Simulation summary

formula & space group & system & theory & remark & result \\
\hline
Cu2 S3 Si1 & Imm2 & - & PET-OMat-S+D3(BJ) (machine-learned potential) & - & lowest zone-centre optic mode frequency (negative when imaginary) 70.82 cm-1 \\
PtTeCl2 & P-1 & sheet, 2 layers & rVV10 & - & valence band maximum below the vacuum level 7.06 eV \\
Al1 In2 La6 & P-62m & - & mBEEF & - & density of electronic states g(E) within roughly 0.2 eV on either side of the Fermi level 1.234 states/eV per atom \\
AlGeO3 & P-31m & (10-10) surface, 8.4 Å film & WC & doubtful: it includes the strain energy of another functional's geometry & E_surf 1.35 J m⁻² \\
TiNi2Cu & Pmmn & (001) surface, 8.7 Å film & r²SCAN & - & average distance from each atom to its closest neighbor 2.451 Å; height difference between the highest and lowest nuclei in the film 6.973 Å; minimum interatomic distance 2.441 Å \\
C3 Cd1 Hg2 N6 & C2/m & - & PBEsol & doubtful: the cell and its end members may not have kept one structure & mixing enthalpy with respect to R-3m CdCN2 and R-3m HgCN2 -0.241 meV atom⁻¹ \\
Al2 Co2 Cu1 & R-3m & platinum-on-cobalt substitution, 1 of 14 replaced & r2SCAN+rVV10 & - & ΔE_sub -1.22 eV \\
Si6 V2 W1(001) surface & C222 & slab thickness = 12.7 Å & HISS & - & computed energy band gap 0.00 eV \\
Mg1 Ru2 V1(110) surface & P4/mmm & slab thickness = 6.3 Å & r²SCAN & - & average distance from each atom to its closest neighbor 2.522 Å; height difference between the highest and lowest nuclei in the film 4.795 Å; minimum interatomic distance 2.445 Å \\
Cu3 Ge1(311) surface & Pm-3m & slab thickness = 11.0 Å & LDA & doubtful: it includes the strain energy of another functional's geometry & E_surf 1.68 J m⁻² \\
Al8 Mo3 & C2/m & - & r²SCAN & - & minimum interatomic distance 2.543 Å \\
S1 Ti1 & P6_3/mmc & boron-on-sulfur substitution, 1 of 18 replaced & LDA & - & density of electronic states g(E) within roughly 0.4 eV on either side of the Fermi level 0.683 states/eV per atom \\
BaCuSi & P-6m2 & (11-20) surface, 8.2 Å film & AM05 & - & density of electronic states g(E) within roughly 0.2 eV on either side of the Fermi level 0.751 states/eV per atom \\
Sb4 Te3 & R-3m & silver-on-antimony substitution (3-fold site), 1 of 16 replaced & PBEsol & - & ΔE_sub 0.89 eV \\
Y2Sc2GaN5 & R-3m & neutral N vacancy (next to 6 Y), 30-atom cell, from the pure elements & PBEsol & - & defect formation enthalpy ΔHf 3.74 eV \\
Ir3 Ru1(110) surface & P4/mmm & slab thickness = 3.8 Å & HSE06 & - & density of electronic states g(E) within roughly 0.2 eV on either side of the Fermi level 1.280 states/eV per atom \\